Computed values

1. bare tetragonal SrTiO3(001), TiO2-ended, ordered monolayer of the thiol C4H10S (R-SH → RS* + H*, R = butyl, H* on a surface anion): BEEF-vdW on rev-vdW-DF2 geometries (remark: this kind of calculation missed its lab check; at one density or more, protons moved, so the layer isn't quite the equation's product) more stable of the coverages 3.3 and 4.95 by energy per molecule 3.30 molecules/nm²
2. AlN, defect pair of a substitutional calcium impurity at the aluminum site and a substitutional lithium impurity at the aluminum site, lowest-energy structure taken separately for each charge: HSE06 (remark: not checked against measurements) V_rel (q = 0) 13.9 Å³, dE_f/dε for biaxial strain in the (001) plane, tension positive, q = 0 -246 meV/%, rate of change of the formation energy with uniaxial-stress tensile strain along [100], q = 0, lowest value over orientations -157 meV/%, dE_f/dε for uniaxial stress ∥ [100] (ε > 0 in tension, q = 0, max. over orientations) 34 meV/%
3. gaseous B(CF3)2, name: bis(trifluoromethyl)boron: binary-encounter-Bethe (BEB) theory on G0W0 levels//ωB97X-D3(BJ) (remark: not checked against measurements) total ionization cross section at an incident electron energy of 100 eV 11.4 Å², total ionization cross section at an incident electron energy of 200 eV 10.5 Å², total ionization cross section at an incident electron energy of 500 eV 6.98 Å², total ionization cross section at an incident electron energy of 1000 eV 4.46 Å²
4. HfZrO4 (Pc), defect pair of a substitutional nitrogen impurity at the oxygen site and a substitutional yttrium impurity at the zirconium site, polar orthorhombic phase, Hf and Zr in alternate (001) planes, charge +1, spin 1/2, on the O site with 2 Hf and 1 Zr at a mean 2.11 Å, about C1 symmetry, nucleus: O with 2 Hf at 2.06 to 2.24 Å, 1 Zr at 2.15 Å and 1 Y at 2.34 Å, 2.77 Å from the atom with the most spin: DD-PBE0 on HSE06 geometries ¹⁷O hyperfine coupling (A_xx + A_yy + A_zz)/3 -2.87 MHz, uniaxial hyperfine constant b of the oxygen-17 nucleus (A∥ = a + 2b) -2.04 MHz, ¹⁷O C_Q 1.26 MHz, Voronoi spin population of the atom 0.009 electrons
5. GaN(0001), with OH on three in four of the top Ga atoms and H2O on the rest, recoil ejection of H2O from the surface, kick along the outward normal to the group H2O as a whole, which has 1 O-Ga bond to the surface and whose O lies 0.52 Å below the highest atom, 1.05 nm² cell at 0 K: r2SCAN molecular dynamics (remark: not checked against measurements) estimated outward kinetic energy E_k retained by H2O after ejection by a recoil of 4.025 eV 1.51 eV
6. beta-Ga2O3 (C2/m), Re on Ga's site, charge +4, on the Ga site with 4 O at 1.84 to 1.87 Å, atom: O with 1 Re at 1.74 Å, 1.7 Å from the defect: r2SCAN ground-state Bader charge of O -0.91 e, Δq_Bader(O) relative to the pristine bulk 0.40 e
7. Pt2Si (I4/mmm), free-standing 1.09 nm diameter [100] nanowire, 24 atoms per repeat, as Pt16Si8: RPBE on rescaled r2SCAN geometries (remark: not checked against measurements) excess energy with respect to bulk at 0 K 0.471 eV atom⁻¹, excess energy per unit nominal surface area at 0 K 1.30 J m-2
8. V_O with NH added near the interface of o-Hf0.5Zr0.5O2(100) on a-Al2O3, 0.7 Å into the a-Al2O3 from interface 1: TASK (remark: one site in one model; the same calculation in HSE06 missed its lab check) (+2/+1) charge transition level above the VBM of orthorhombic Hf0.5Zr0.5O2 0.61 eV, (+1/0) charge transition level above the VBM of orthorhombic Hf0.5Zr0.5O2 1.42 eV
9. zircon (ZrSiO4), defect pair of an oxygen monovacancy and a hydrogen interstitial defect, net charge -1 e: r2SCAN (remark: such values missed their lab check, which had only other elements) initial-state shift in Zr 3d core-electron binding energy (ΔCEBE) from its perfect-crystal value, for a single atom 1.8 Å from the defect center -0.83 eV, initial-state shift in Zr 3d core-electron binding energy (ΔCEBE) from its perfect-crystal value, for a single atom 2.1 Å from the defect center -0.55 eV
10. C_O defect near the interface between amorphous Al2O3 and the amorphous InGaZnO4 beneath it, 3.5 Å into the a-InGaZnO4 from interface 2: HSE06 (remark: one site in one model; shallow levels aren't counted; includes a wider rearrangement of the stack) charge state stable throughout the band gap of amorphous InGaZnO4 6 e
11. the product complex of the gas-phase ligand exchange Ru(CH3)Cp(CO)2 + AlCl3 → RuCpCl(CO)2 + Al(CH3)Cl2, singlet: ωB97X-D3(BJ) r(Al–C) for the bond made in the reaction 1.95 Å, aluminum-carbon bond order from Mayer analysis for the bond that the reaction forms 1.07
12. alpha-Al2O3, defect pair of a substitutional magnesium impurity at the aluminum site and a substitutional yttrium impurity at the aluminum site, charge 0, spin 1/2, about C1 symmetry, nucleus: O with 2 Al at 1.85 to 1.92 Å, 1 Mg at 2.00 Å and 1 Y at 2.11 Å, 2.22 Å from the atom with the most spin: PBEsol on HSE06 geometries ¹⁷O hyperfine coupling (A_xx + A_yy + A_zz)/3 -41.3 MHz, uniaxial hyperfine constant b of the oxygen-17 nucleus (A∥ = a + 2b) -44.0 MHz, ¹⁷O C_Q -4.02 MHz, Voronoi spin population of the atom 0.273 electrons
13. reaction Ni(tmeda)Cl2* + Al(N(CH3)2)2* → Ni(tmeda)Cl* + Al(N(CH3)2)2Cl* on Al-terminated NiAl(100), tmeda: tetramethylethylenediamine: harmonic transition-state theory on RPBE//rev-vdW-DF2 (remark: the barrier may be far too high, as the path may not begin at the reactant's lowest pose) log10 of the forward rate constant in s⁻¹ at 200 °C, per site at unit coverages 0.5, log10 of the forward rate constant in s⁻¹ at 300 °C, per site at unit coverages 2.8, log10 of the forward rate constant in s⁻¹ at 400 °C, per site at unit coverages 4.5, 300 °C reverse rate constant per site at unit coverages, log10(k/s⁻¹) -1.3
14. elementary step SiH4(ads) + I(ads) → SiH3(ads) + HI(ads) on tetragonal MoSi2(110) (Mo/Si termination): rev-vdW-DF2 (remark: not checked against measurements) reaction energy with each species adsorbed separately 1.21 eV
15. gaseous CF3COF, name: trifluoroacetyl fluoride: binary-encounter-Bethe (BEB) theory on G0W0 levels//ωB97X-D3(BJ) (remark: not checked against measurements) total ionization cross section at an incident electron energy of 200 eV 8.04 Å², total ionization cross section at an incident electron energy of 500 eV 5.37 Å², total ionization cross section at an incident electron energy of 1000 eV 3.43 Å²
16. CoSi2 (Fm-3m), (111) cleavage through a layer of substitutional As on Si sites, C1 fluorite type, As density 2.05 nm⁻² (1/4 planar primitive cells), cell kept neutral, split between atomic planes 1.53 Å apart, Si as the outermost layer on each side: r2SCAN decohesion stress at 0.25 Å opening without atomic relaxation 24.9 GPa, decohesion stress at 0.4 Å opening without atomic relaxation 27.4 GPa, decohesion stress at 0.45 Å opening without atomic relaxation 27.4 GPa, decohesion stress at 0.65 Å opening without atomic relaxation 24.8 GPa, decohesion stress at 0.9 Å opening without atomic relaxation 19.2 GPa, decohesion stress at 1.4 Å opening without atomic relaxation 6.74 GPa